Calculated properties

When W4PtSi7 (space group No. 38) (at 4 gigapascals) is calculated with DFT-PBEsol, the density of states within about 0.4 eV of the Fermi level is 0.422 states/eV per atom.
We ran HSEsol on KMgNiO6I (space group P312) and found that its largest spin moment on one atom is 1.690 μB.